Computed values

Task: estimate the HSE06 hybrid DFT result for Al-site Ge paired with Al-site C in corundum (Al₂O₃) (charge -1, spin 1/2, about C3 symmetry, nucleus: O with 4 Al at 1.89 to 2.00 Å, 2.67 Å from the atom with the most spin, mean of 3 alike) (remark: this charge is never the stable one).
Answer: oxygen-17 hyperfine interaction tensor eigenvalue closest to zero -30.1 MHz, ¹⁷O A-tensor eigenvalue of intermediate magnitude -30.2 MHz, ¹⁷O A-tensor eigenvalue of largest magnitude -49.4 MHz and A_iso^core(¹⁷O) 4.48 MHz

Task: estimate the LAK on r²SCAN geometries result for an H atom (neighbours Ga at 1.58 Å (which has 3 O), Zn at 1.89 Å (3 O); nearest O at 2.60 and 2.63 Å) at an O vacancy holding one H (charge -1; as H on metal; the missing O was bonded to 2 Ga and 1 Zn; nearest metals Zn at 1.8 Å, Ga at 1.9 Å, Ga at 2.1 Å, Zn at 2.7 Å and Ga at 3.4 Å) in a-GaZnO (Ga:Zn = 1:2) (remark: such values missed their lab check, which had only other elements; a learned potential made the glass; metals trap two of the electrons, and in HSE06 such forms are almost never as stable as charge +1).
Answer: ²H C_Q 0.079 MHz and quadrupolar asymmetry parameter η_Q 0.19

Q: What does optB88-vdW//rev-vdW-DF2 give for H₂(a) → 2 H(a) over Ru(0001) predosed with Cl to 6.9 atoms/nm² (1.02 nm² cell) (remark: not checked against measurements)?
A: The Δ_rE for separately adsorbed species is -0.38 eV.

Q: What does DFT (PBEsol) give for the band of the antisymmetric Ag-N stretch of N bonded to two Ag and two C (mixed with the torsion of CH3 bonded to N; skeletal bend at N bonded to two Ag and two C; one mode per cell) at the reacting site after the step SiMe3(NMe2) → SiMe3* + NMe2* on bare silver (111) substrate (1.2 nm² cell) (remark: not checked against measurements; the product may have lower forms)?
A: The surface-normal component of the infrared intensity per cell is 0.0 km/mol.

Task: estimate the HSE06 hybrid DFT result for interstitial W in cubic SrTiO3 [Pm-3m] (remark: a lower state may be missing; spin-orbit coupling matters here, and is left out; less sure for a partly filled d or f shell; a charge may not be stable; the host's gap is unsure; this method missed its lab check).
Answer: (5+/4+) level relative to the valence band maximum 2.80 eV, (5+/4+) level's depth below the conduction band minimum 0.53 eV, (4+/3+) level relative to the valence band maximum 3.03 eV and (4+/3+) level's depth below the conduction band minimum 0.30 eV

Task: estimate the HSE06 hybrid DFT result for Mn on La's site in hexagonal La2O3 [P-3m1] (charge +2, spin 1, about C3v symmetry, nucleus: Mn with 4 O at 1.68 to 1.73 Å, part of the defect and with the most spin) (remark: not checked against measurements).
Answer: nuclear quadrupole coupling constant of ⁵⁵Mn 6.40 MHz and electric field gradient asymmetry parameter 0.00

Task: estimate the r²SCAN+rVV10//rev-vdW-DF2 result for H loss from adsorbed CH₃CH₂OH to give CH₃CH₂O* and H* on Mo(110) after preadsorption of 2.3 C5H5 per nm² (1.75 nm² cell) (remark: the same calculation in rev-vdW-DF2 missed its lab check on clean surfaces' barriers).
Answer: activation barrier relative to the adsorbed reactant 0.29 eV and reverse E_a relative to isolated adsorbed products 2.01 eV

Task: estimate the r²SCAN ΔSCF on HSE06 geometries result for an O atom (bonded to 3 Al at 1.84 to 1.95 Å; 2.7 Å from the defect's centre; 3.2 Å into the amorphous Al2O3 from the interface at the Ga face (0001) of GaN) at an O vacancy (charge +2; 1.1 Å into the amorphous Al2O3 from the interface at the Ga face (0001) of GaN) in a stack of Al₂O₃/GaN(0001) stack (remark: atoms' shifts narrowly missed their lab check; one small model of the interface; the glass has partly ordered; includes a wider rearrangement of the stack).
Answer: O 1s binding energy shift relative to the average inside the defect-free amorphous Al₂O₃ 0.18 eV

Task: estimate the PBEsol on HSE06 geometries result for N-site C paired with B-site C in hexagonal BN (at the measured lattice, charge -1, spin 1/2, about C2v symmetry, nucleus: B with 3 N at 1.44 to 1.46 Å, 2.49 Å from the atom with the most spin, mean of 2 alike).
Answer: isotropic hyperfine parameter a for ¹¹B 2.08 MHz, ¹¹B anisotropic hyperfine constant b (A∥ = a + 2b) 2.20 MHz, ¹¹B quadrupolar coupling constant C_Q 3.07 MHz and site spin magnetisation (Voronoi-cell integration) 0.035 electrons

Task: estimate the r²SCAN+rVV10 result for Re adatom on free-standing O-doped 1H-WS₂ monolayer (one upper-face S replaced by O) (where it lands from below).
Answer: Re Bader charge 0.59 e, Hirshfeld magnetic moment of Re 1.78 Bohr magnetons, total magnetisation 3 Bohr magnetons, distance of closest approach between Re and S atoms 2.22 Å and distance of closest approach between Re and W atoms 2.84 Å

Task: estimate the rev-vdW-DF2 result for the band of the bend of OH bonded to Ga and In (the higher in wavenumber of 2 such; one mode per cell) at the reacting site after the step O-H* + TiCl4 → O-TiCl3* + HCl on amorphous InGaZnO₄ with a surface OH density of 6.9 nm⁻² (1.2 nm² cell) (remark: not checked against measurements; one small patch, and a learned potential made the glass; the product may have lower forms).
Answer: surface-normal component of the infrared intensity per cell 0.1 km/mol

Task: estimate the ωB97M-V/SMD//B3LYP-D4 with no outer waters result for [As(H₂PO₄)₂(OH)] in aqueous solution (trigonal pyramidal, singlet, ligand bound by 2 phosphoryl O, protonated at phosphoryl O ×4; ligand, in any protonation state: phosphate).
Answer: partial charge on As from IAO population analysis 1.48 e, mean q_IAO per H₂PO₄ ligand -0.53 e, IAO partial charge of the OH ligand -0.42 e and partial charge on the most positive H atom from intrinsic atomic orbital analysis 0.453 e